Compound; System; Method; Remark; Result
Mo(110) whose terrace holds 5.4 Cl atoms per nm²; etch step *MoO2 + *Cl → MoO2Cl(g) (the Mo is an adatom, and takes Cl from the terrace), surface area of 1.12 nm² per cell; r2SCAN+rVV10; "not checked against measurements; a lower path may exist; the open-shell product is less sure"; Ea,overall (largest rise from any state to a later one, incl. desorption) 5.16 eV
near-surface diffusion of atomic H into the Ir(100) slab; H coverage 1.7 atoms/nm², from the most stable surface site to the most stable subsurface site up to 2.15 Å deep; r2SCAN+rVV10 on rescaled rev-vdW-DF2 geometries; "the real surface reconstructs, unlike this one; not fully relaxed"; overall ΔE‡ (no ZPE correction) 2.11 eV
Si(100)-(2×1)-H with singly H-terminated dimer atoms; reaction Si-H* + Hf(MeCp)2Me(OMe) → Si-Hf(MeCp)2(OMe)* + CH4 (ligand exchange on a hydrogen-ended surface), A = 1.18 nm² per surface cell; r2SCAN+rVV10; "not checked against measurements; includes a rearrangement after desorption"; Ea,overall incl. desorption (largest energy increase from any state to a later one) 1.32 eV
penetration of atomic oxygen into the silicon-terminated (111) surface of CoSi₂; 2.0 O atoms/nm², from the lowest-energy site within 2.58 Å below the surface to the lowest-energy site at a depth of 2.58–5.16 Å; rev-vdW-DF2; "not checked against measurements; the thin clean slab is slightly more stable with its upper planes slid"; "overall ΔE‡ (no ZPE correction) 0.73 eV; ZPE(TS) − ZPE(IS) -0.03 eV; kinetic prefactor (300 °C) 5.9e+12 s⁻¹"